{"compound": "Ga₂O₃ (amorphous)", "system": "O atom (bonded to 3 Ga; 2.77 Å from the defect) at an O vacancy holding one H (charge +1; as H on metal; the missing O was bonded to 3 Ga; nearest metals Ga at 2.0 Å, Ga at 2.0 Å, Ga at 2.2 Å, Ga at 3.1 Å and Ga at 3.3 Å)", "method": "HSE06 on r2SCAN geometries", "remark": "such values missed their lab check; a learned potential made the glass", "¹⁷O quadrupolar coupling constant C_Q [MHz]": 5.85}
{"compound": "In-Y co-doped wurtzite AlN with 12.5% In and 12.5% Y on the cation sites", "system": "no applied stress, one quasirandom Al₃₆In₆Y₆N₄₈ supercell, single-domain homogeneous reversal by way of the h-BN-type structure", "method": "GGA-PBEsol", "remark": "the same calculation in r2SCAN+rVV10 missed its lab check; real films switch at far lower fields", "E_c,int from the path's maximum slope, forward direction [MV/cm]": 25.4, "intrinsic coercive field from the maximum slope of the switching path, backward [MV/cm]": 25.2}
{"compound": "a C vacancy near the interface of SiO2 on 4H-SiC(1-100)", "system": "2.0 Å into the 4H-SiC from interface 1, at a site bonded to 4 Si", "method": "r²SCAN", "remark": "one site in one model; the defect moves or rebonds away from this site; the same calculation in HSE06 missed its lab check", "effective U for charge state 0 [eV]": 0.75}
{"compound": "magnesium oxide", "system": "complex of an Al dopant on a Mg site and an interstitial H atom, charge +1, spin 1/2, about Cs symmetry, nucleus: H with 4 Mg at 1.84 to 1.91 Å and 4 O at 1.91 to 1.98 Å, part of the defect and with the most spin", "method": "DD-PBE0 on HSE06 geometries", "remark": "this charge is never the stable one", "¹H isotropic hyperfine coupling constant [MHz]": 1234, "¹H anisotropic hyperfine constant b (A∥ = a + 2b) [MHz]": 1.75, "net unpaired spin inside the atomic Voronoi polyhedron [electrons]": 0.521}
{"compound": "a-In-Ga-O (cation ratio In:Ga = 1:2)", "system": "O atom (neighbours Ga at 1.90 Å (which has 5 O), Ga at 1.91 Å (5 O), In at 2.15 Å (5 O)), quenched structure 5, no defects, broadening of 1 eV, energy axis shifted so the ZnO peak matches experiment", "method": "r2SCAN with a full core hole", "remark": "not checked against measurements; a learned potential made the glass", "σ_peak (O K-edge absorption, 1st of 3 peaks) [Mb]": 1.05, "σ_abs at O K-edge peak 2 of 3 [Mb]": 0.63, "O K-edge absorption cross section at the 3rd of 3 peaks [Mb]": 0.95}
{"compound": "Ti2CN", "space_group": "I41/amd", "system": "F migration by the interstitial mechanism, at rest F takes a site of N and pushes that atom out, in the fastest direction, along [001], under 1 bar of F2, as if the solution stayed dilute and no compound formed", "method": "RPBE + harmonic transition-state theory on rescaled r2SCAN geometries and vibrations", "remark": "not checked against measurements; the lowest interstitial has a host atom off its site, which may take a high barrier to reach; in the undisturbed crystal it would dissolve less, bind to vacancies much more strongly and perhaps move faster; reaching this path from the most stable site may cost more", "log₁₀ of the permeability Φ (atoms m⁻¹ s⁻¹) at 100 °C": -29.3, "log₁₀ of the permeability Φ (atoms m⁻¹ s⁻¹) at 400 °C": -8.3, "log₁₀ of the permeability Φ (atoms m⁻¹ s⁻¹) at 800 °C": 1.4}
{"compound": "zeta-niobium(V) oxide", "system": "Ag dopant on a Nb site", "method": "r²SCAN", "remark": "this charge state isn't settled", "net atomic charge of Ag from Bader analysis, defect charge state -1 [e]": 1.53, "net atomic charge of Ag from Bader analysis, defect charge state -2 [e]": 1.40}
{"compound": "4H-SiC", "space_group": "P63mc", "system": "C on Si's site next to Cl on C's site, 4H polytype, charge 0, spin 1/2, on the hexagonal site of C and the quasi-cubic site of Si, about Cs symmetry, nucleus: Si with 4 C at 1.88 to 1.91 Å and 1 Si at 2.65 Å, 2.65 Å from the atom with the most spin, mean of 2 alike", "method": "r2SCAN on HSE06 geometries", "remark": "the isotropic part lacks core polarization", "isotropic hyperfine interaction with the ²⁹Si nucleus [MHz]": -18.2, "anisotropic ²⁹Si hyperfine constant b (A∥ = a + 2b) [MHz]": -1.08}
{"compound": "β-phase Si₃N₄ (0001) surface with areal densities of 6.0 NH₂/nm² and 6.0 NH/nm²", "system": "band of the Si-N stretch of NH2 bonded to Si (mixed with the motion of the slab's own bonds; the higher in wavenumber of 2 such; 2 modes per cell) at the reacting site after the step N-HfCl(NH2)2* + NH3 → N-Hf(NH2)3* + HCl (earlier: HfCl4 binds at N-H and loses Cl as HCl, then NH3 replaces the grafted group's Cl with NH2, releasing HCl (twice)), simulation cell of 1.5 nm²", "method": "GGA-PBEsol", "remark": "such values missed their lab check in r2SCAN+rVV10; the product may have lower forms; less sure, as it couples to atoms that were held", "intensity-weighted mean harmonic frequency [1/cm]": 835}
{"compound": "A-lanthana", "system": "Ti dopant on a La site, M_tot = 1 μ_B at q = +2, M_tot = 0 μ_B at q = +1", "method": "r²SCAN", "remark": "one charge would lose its carrier to a band; the host itself traps this carrier about as well; this method missed its lab check", "charge-state transition level (2+/+) referenced to the VBM [eV]": -0.07, "charge-state transition level (2+/+) under the CBM [eV]": 4.30}
{"compound": "Ti in place of Co at the Σ = 5 (310) symmetric tilt grain boundary (tilt axis [001]) in fluorite CoSi₂", "system": "0.89 nm² per solute atom", "method": "r²SCAN", "remark": "not checked against measurements; a lower, rearranged form isn't counted; the host has moments that may be an artifact; the fracture surfaces are metastable", "Rice-Wang embrittlement energy per solute atom, signed negative for embrittlers and positive for cohesion enhancers, solute at its lowest-energy site on either fracture surface [eV]": -0.64, "change in the Griffith work of interfacial separation due to the solute (most stable site on either fracture surface) [J/m²]": -0.11, "free-surface segregation energy from its most stable form, off the lattice sites beside an empty Co site, in bulk CoSi2 (negative if bound) (solute at its most stable site on either fracture surface) [eV]": -2.57}
{"compound": "isolated Co adatom on Co(0001) with 0.25 ML of Sb substituted into the surface layer", "method": "r2SCAN+rVV10", "remark": "not checked against measurements; the adatom is metastable, as it's lower once it enters or rearranges the surface; the added element's arrangement is assumed", "hopping barrier along the easiest diffusion direction [eV]": 0.400}
{"compound": "N vacancy in the near-interface region of Si₃N₄ on polar-face Al₀.₂₅Ga₀.₇₅N", "system": "5.8 Å into the Al0.25Ga0.75N from interface 2, the N face, (000-1), of Al0.25Ga0.75N against Si3N4, total charge +2, reaction: H in the N vacancy → the vacancy + H on a nearby anion", "method": "HSE", "remark": "one path at one site in one model; the products have a lower arrangement; not checked against measurements", "E_TS − E_FS [eV]": 0.77, "ΔE_rxn [eV]": 1.46}
{"compound": "loss of one F atom from adsorbed SiF₂ to the Pt(111) surface, leaving SiF* and F*", "method": "RPBE//rev-vdW-DF2", "remark": "not checked against measurements", "reaction energy with each species adsorbed separately [eV]": 1.71}
{"compound": "non-crystalline In–Ga–Zn oxide with [In]:[Ga]:[Zn] = 1:3:6", "system": "O atom (bonded to 1 Ga and 3 Zn; 2.95 Å from the defect) at interstitial H (charge -1; as a hydroxyl; nearest metals Zn at 2.3 Å, Zn at 2.3 Å, Zn at 2.6 Å, Zn at 2.7 Å and In at 2.8 Å)", "method": "r²SCAN", "remark": "not checked against measurements; a learned potential made the glass; metals trap two of the electrons, and in HSE06 such forms are almost never as stable as charge +1; without the cell's charged background, about 0.2 eV higher per unit of positive charge; with the core hole its sign may differ", "O 1s binding energy shift in the initial-state approximation, relative to the O mean in the pristine film [eV]": 0.45, "initial-state O 1s core-level binding energy shift relative to the same atom in the defect-free structure [eV]": 0.15}
{"compound": "HZO", "space_group": "Pc, #7", "system": "complex of a C dopant on an O site and an Y dopant on a Hf site, polar orthorhombic phase, alternating Hf/Zr (001) layers, charge state -1, O site coordinated by 2 Hf (2.12–2.24 Å) and 2 Zr (2.15–2.26 Å)", "method": "r²SCAN", "Q_O (Bader, single atom at r = 3.4 Å from the defect centre) [e]": -1.33, "Q_O (Bader, single atom at r = 3.6 Å from the defect centre) [e]": -1.33, "Q_Zr (Bader, single atom at r = 5.0 Å from the defect centre) [e]": 2.66}